Within r²SCAN, an O atom (bonded to 2 Ga and 1 Zn; 2.53 Å from the defect) at an O vacancy holding one H (charge -1; as H on metal; the missing O was bonded to 2 Ga and 2 Zn; nearest metals Ga at 1.5 Å, Ga at 1.6 Å, Zn at 1.9 Å, Zn at 2.4 Å and Zn at 2.9 Å) in amorphous Ga-Zn oxide (Ga:Zn = 1:1) (remark: such values missed their lab check; a learned potential made the glass; metals trap two of the electrons, and in HSE06 such forms are almost never as stable as charge +1) is found to have a C_Q(¹⁷O) of 5.60 MHz and a quadrupole asymmetry parameter η of 0.60.
An O atom (neighbours Ga at 1.80 Å (which has 4 O), In at 2.11 Å (5 O), In at 2.17 Å (5 O); 1.6 Å from the defect) at an O vacancy (charge +2; the missing O was bonded to 2 In, 1 Ga and 1 Zn; nearest metals Zn at 2.0 Å, Ga at 2.4 Å, In at 2.4 Å, In at 2.4 Å and Zn at 3.2 Å) in amorphous multicomponent oxide with In, Ga and Zn cations in a mole ratio of 2:1:2 was studied in r²SCAN (remark: such values missed their lab check; a learned potential made the glass; includes a lasting rearrangement of the glass), where its C_Q(¹⁷O) equals 3.90 MHz and its quadrupole asymmetry parameter η equals 0.77.
Within LAK on r2SCAN geometries, an O atom (bonded to 3 In and 1 Ga; 3.75 Å from the defect) at an O vacancy holding one H (charge -1; as H on metal; the missing O was bonded to 2 In, 1 Ga and 1 Zn; nearest metals Zn at 1.8 Å, In at 1.8 Å, Zn at 2.5 Å, In at 2.7 Å and In at 3.5 Å) in amorphous multicomponent oxide with In, Ga and Zn cations in a mole ratio of 4:1:1 (remark: such values missed their lab check; a learned potential made the glass; it may ionize in a larger cell; metals trap two of the electrons, and in HSE06 such forms are almost never as stable as charge +1) is found to have a C_Q(¹⁷O) of -3.11 MHz.
An O atom (bonded to 4 In; 1.93 Å from the defect) at interstitial H (charge +1; as a hydroxyl; nearest metals In at 2.5 Å, In at 2.5 Å, In at 2.6 Å, In at 2.7 Å and In at 2.8 Å) in amorphous In2O3 was studied in HSE06 on r2SCAN geometries (remark: such values missed their lab check; a learned potential made the glass), where its C_Q(¹⁷O) equals 1.70 MHz.
An O atom (neighbours Ga at 1.90 Å (which has 3 O), Ga at 1.94 Å (4 O), Zn at 2.12 Å (3 O), In at 2.27 Å (6 O); 2.58 Å from the defect) at an O vacancy holding two H (charge 0; as two H on metals; the missing O was bonded to 2 Ga and 1 Zn; nearest metals Ga at 1.7 Å, Ga at 1.9 Å, Zn at 2.0 Å, Zn at 3.8 Å and In at 3.9 Å) in amorphous InGaZnO4 was studied in r²SCAN (remark: such values missed their lab check; a learned potential made the glass), where its C_Q(¹⁷O) equals 4.11 MHz and its quadrupole asymmetry parameter η equals 0.82.
Within r²SCAN, an O atom (bonded to 1 In, 1 Ga and 1 Zn; 3.76 Å from the defect) at interstitial H (charge -1; as a hydroxyl; nearest metals Ga at 2.4 Å, Zn at 2.5 Å, Zn at 2.5 Å, Ga at 2.8 Å and In at 3.0 Å) in amorphous multicomponent oxide with In, Ga and Zn cations in a mole ratio of 1:4:1 (remark: such values missed their lab check; a learned potential made the glass; it may ionize in a larger cell; metals trap two of the electrons, and in HSE06 such forms are almost never as stable as charge +1) is found to have a C_Q(¹⁷O) of 5.25 MHz and a quadrupole asymmetry parameter η of 0.29.
An O atom (bonded to 2 Ga and 1 Zn; 3.39 Å from the defect) at an O vacancy (charge +2; the missing O was bonded to 1 In, 1 Ga and 2 Zn; nearest metals Zn at 2.4 Å, In at 2.5 Å, Zn at 2.7 Å, Zn at 2.9 Å and Ga at 3.0 Å) in amorphous multicomponent oxide with In, Ga and Zn cations in a mole ratio of 1:1:2 was studied in r²SCAN (remark: such values missed their lab check; a learned potential made the glass; includes a lasting rearrangement of the glass), where its C_Q(¹⁷O) equals 5.13 MHz and its quadrupole asymmetry parameter η equals 0.12.
Within HSE06 on r2SCAN geometries, an O atom (bonded to 4 In; 2.36 Å from the defect) at an O vacancy holding one H (charge -1; as H on metal; the missing O was bonded to 4 In; nearest metals In at 2.2 Å, In at 2.4 Å, In at 2.5 Å, In at 2.6 Å and In at 2.6 Å) in amorphous multicomponent oxide with In, Ga and Zn cations in a mole ratio of 10:1:1 (remark: such values missed their lab check; a learned potential made the glass; it may ionize in a larger cell; metals trap two of the electrons, and in HSE06 such forms are almost never as stable as charge +1) is found to have a C_Q(¹⁷O) of 2.44 MHz.
Within HSE06 on r2SCAN geometries, an O atom (bonded to 3 Ga; 3.22 Å from the defect) at an O vacancy (charge +2; the missing O was bonded to 3 Ga; nearest metals Ga at 1.9 Å, Ga at 2.0 Å, Ga at 2.1 Å, Ga at 2.7 Å and Ga at 2.9 Å) in amorphous Ga2O3 (remark: such values missed their lab check; a learned potential made the glass; the sign means little, as η is near 1) is found to have a C_Q(¹⁷O) of 4.95 MHz.
Within HSE06 on r2SCAN geometries, an O atom (bonded to 2 In and 1 Ga; 3.11 Å from the defect) at interstitial H (charge -1; as a hydroxyl; nearest metals Ga at 2.5 Å, In at 2.7 Å, Ga at 2.8 Å, In at 3.1 Å and Ga at 3.3 Å) in amorphous In-Ga oxide (In:Ga = 1:1) (remark: such values missed their lab check; a learned potential made the glass; it may ionize in a larger cell; metals trap two of the electrons, and in HSE06 such forms are almost never as stable as charge +1; includes a lasting rearrangement of the glass) is found to have a C_Q(¹⁷O) of 5.41 MHz.
Within r²SCAN, an O atom (bonded to 1 In, 1 Ga and 2 Zn; 3.14 Å from the defect) at interstitial H (charge -1; as H on metal; nearest metals Ga at 1.6 Å, Ga at 2.0 Å, Zn at 2.6 Å, Zn at 3.1 Å and In at 3.3 Å) in amorphous multicomponent oxide with In, Ga and Zn cations in a mole ratio of 2:1:3 (remark: such values missed their lab check; a learned potential made the glass; usually not the lowest form at this charge; the sign means little, as η is near 1) is found to have a C_Q(¹⁷O) of 4.25 MHz and a quadrupole asymmetry parameter η of 0.93.
Within r²SCAN, an O atom (of a hydroxyl; neighbours In at 2.18 Å (which has 6 O), In at 2.19 Å (6 O), In at 2.27 Å (5 O); H at 0.984 Å; 0.98 Å from the defect) at interstitial H (charge +1; as a hydroxyl; nearest metals In at 2.3 Å, In at 2.5 Å, In at 2.6 Å, Ga at 2.6 Å and In at 3.2 Å) in amorphous multicomponent oxide with In, Ga and Zn cations in a mole ratio of 5:1:3 (remark: such values missed their lab check; a learned potential made the glass) is found to have a C_Q(¹⁷O) of -4.95 MHz and a quadrupole asymmetry parameter η of 0.41.